Mn<sub>3</sub>CuAl<sub>4</sub> intermetallic (P4/mmm, No. 123)
functional: r²SCAN
formation energy: -0.3 eV per atom

francium gadolinium sulfide FrGdS<sub>4</sub> (P4/nbm, No. 125)
functional: r²SCAN+rVV10
electrons per atom (filled shells, Gd 5d): 1.9
electrons per atom (filled shells, Gd 4f): 7.1
band centre from the valence band top (filled shells, Gd 4f): -4.91 eV
electrons per atom (filled shells, S 3p): 4.5
band centre from the valence band top (filled shells, S 3p): -3.31 eV

Ca2PtAu3Ga4 (P-4m2)
functional: r²SCAN
states at the Fermi level: 0.38 per eV per atom

Ca6In2N (Fm-3m)
functional: r²SCAN
field gradient Vzz (Ca): -2.95 ×10²¹ V/m²
field gradient's asymmetry (Ca): 0.00
quadrupole coupling size (Ca): 2.91 MHz
highest NQR line (Ca): 0.624 MHz
field gradient Vzz (In): 0.00 ×10²¹ V/m²
field gradient Vzz (N): 0.00 ×10²¹ V/m²

cesium copper fluoride Cs<sub>2</sub>CuF<sub>5</sub> (P4/mmm, No. 123)
functional: r²SCAN
quadrupole coupling size (Cu): 49.3 MHz
highest NQR line (Cu): 24.6 MHz

MnCu5Al6 (Immm)
functional: r²SCAN
mean Bader basin volume (Mn): 17.9 Å³
mean Bader basin volume (Cu): 17.5 Å³
mean Bader basin volume (Al): 8.3 Å³

lanthanum cobalt copper germanide La<sub>2</sub>Co<sub>3</sub>CuGe<sub>4</sub> (P-4m2, No. 115)
functional: r²SCAN
volume: 17 Å³ per atom

CdMnPa2O8 (C2)
functional: r²SCAN
nearest neighbours (Mn–O): 1.84 Å
nearest neighbours (Pa–O): 2.10 Å
nearest neighbours (Cd–O): 2.15 Å

thallium manganese hafnium selenide Tl<sub>3</sub>Mn<sub>2</sub>HfSe<sub>6</sub> (C2/m, No. 12)
functional: r²SCAN+rVV10
site moments (Mn): 4.26 μB
site moments (Hf): 0.05 μB

iron indium iodide Fe<sub>2</sub>InI<sub>8</sub> (Cm, No. 8)
functional: r²SCAN+U+rVV10
mean electron effective mass: 4.70 electron masses

Rh2Au3Zn4 (P-3m1)
functional: r²SCAN
resistivity times mean free path along worst axis: 23.4 ×10⁻¹⁶ Ω m²

CsBrF<sub>4</sub> (Immm, No. 71)
functional: r²SCAN
gap slope with pressure: -61.2 meV/GPa
computed gap slope with log volume: 1.09 eV
hydrostatic bulk modulus: 17.8 GPa

Na2Cr2USe6 (C2/m)
functional: r²SCAN
site moments (Cr): 2.99 μB
site moments (U): 2.00 μB

Sc<sub>2</sub>CuZn intermetallic (Fm-3m, No. 225)
functional: r²SCAN
volume: 18 Å³ per atom

barium magnesium platinum antimonide Ba<sub>2</sub>MgPt<sub>4</sub>Sb<sub>3</sub> (P-4m2, No. 115)
functional: r²SCAN
states at the Fermi level per eV per atom of its element (Ba 5d): 0.47
states at the Fermi level per eV per atom of its element (Pt 5d): 0.33
states at the Fermi level per eV per atom of its element (Sb 5s): 0.038
states at the Fermi level per eV per atom of its element (Sb 5p): 0.46

potassium manganese arsenide KMnAs (P4/nmm, No. 129)
functional: r²SCAN+rVV10
mean electron effective mass: 1.40 electron masses

scandium molybdenum boride ScMoB<sub>2</sub> (Pmc2<sub>1</sub>, No. 26)
functional: r²SCAN
mean Bader charge (Sc): 1.55 e
mean Bader charge (Mo): 0.40 e
mean Bader charge (B): -0.97 e

magnesium zinc arsenide MgZn<sub>2</sub>As<sub>2</sub> (P-3m1, No. 164)
functional: r²SCAN
gap slope with pressure: 17.5 meV/GPa
computed gap slope with log volume: -1.22 eV
computed least direct gap slope with log volume: -3.05 eV
hydrostatic bulk modulus: 69.7 GPa

ZrTiGa intermetallic (P6<sub>3</sub>/mmc, No. 194)
functional: r²SCAN
mean Bader basin volume (Zr): 17.3 Å³
mean Bader basin volume (Ti): 13.2 Å³
mean Bader basin volume (Ga): 23.3 Å³

gold bismuth antimonide Au<sub>4</sub>BiSb (Amm2, No. 38)
functional: r²SCAN
interband ε2 (0.5 eV): 59
interband ε2 (0.75 eV): 56
interband ε2 (1 eV): 46
interband ε2 (1.25 eV): 36
interband ε2 (1.5 eV): 27
interband ε2 (2 eV): 22

magnesium neptunium nitride Mg<sub>5</sub>NpN<sub>5</sub> (C2/m, No. 12)
functional: HSE
computed band gap: 1.2 eV

titanium tantalum nitride Ti<sub>3</sub>TaN<sub>2</sub> (Cmcm, No. 63)
functional: r²SCAN
states at Fermi level with spin-orbit coupling: 0.41 per eV per atom
cohesive energy with spin-orbit coupling: 6.51 eV/atom

Ba2PdCuAl4 (Amm2)
functional: r²SCAN
wavelength (dip in reflectance): 410 nm
reflectance (dip in reflectance): 42 %

monoclinic KTl2UBr8 (P2/m, No. 10)
functional: r²SCAN+rVV10
hole mass (at 2° from c): 1.2 m_e
hole mass (along b): 3.6 m_e
hole mass (at 2° from the normal to the bc plane): 4.5 m_e

potassium lithium titanium arsenide K<sub>2</sub>LiTiAs<sub>2</sub> (Ibam, No. 72)
functional: r²SCAN+rVV10 shifted to the HSE06 gap
computed onset above band gap: 0.08 eV
onset of direct absorption at 10 per μm: 2.76 eV
direct absorption at 589 nm: 0.22 per μm
efficiency of an ideal solar cell 0.5 μm thick by direct absorption: 19.0 %

Ba<sub>3</sub>SiO (Pm-3m, No. 221)
functional: r²SCAN+rVV10
field gradient Vzz (Ba): -14.3 ×10²¹ V/m²
field gradient's asymmetry (Ba): 0.00
quadrupole coupling size (Ba): 81.8 MHz
highest NQR line (Ba): 40.9 MHz
field gradient Vzz (Si): 0.00 ×10²¹ V/m²
field gradient Vzz (O): 0.00 ×10²¹ V/m²

Rb<sub>2</sub>Cs<sub>2</sub>OCl<sub>2</sub> (I4/mmm, No. 139)
functional: HSE
computed least direct gap: 2.08 eV
computed band gap with spin-orbit coupling: 2.08 eV

rubidium chromium molybdenum fluoride Rb<sub>2</sub>Cr<sub>3</sub>MoF<sub>12</sub> (C2/m, No. 12)
functional: r²SCAN+U
net magnetic moment: 0.4 μB per atom

BaZn3Al3 (P21/m)
functional: r²SCAN
field gradient Vzz (Ba): 3.52 ×10²¹ V/m²
field gradient's asymmetry (Ba): 0.04
quadrupole coupling size (Ba): 20.1 MHz
highest NQR line (Ba): 10.0 MHz

Cu3Au-type Pd<sub>3</sub>Mn
functional: r²SCAN
plasma frequency: 4.12 eV
rms Fermi velocity: 3.51 ×10⁵ m/s
resistivity times mean free path: 12.8 ×10⁻¹⁶ Ω m²

chromium vanadium oxide CrV<sub>2</sub>O<sub>6</sub> (C2, No. 5)
functional: r²SCAN+U
energy above hull: 60 meV/atom
density: 3.58 g/cm³

Sc2HfRh9 (P4/mmm)
functional: r²SCAN
states at the Fermi level: 0.92 per eV per atom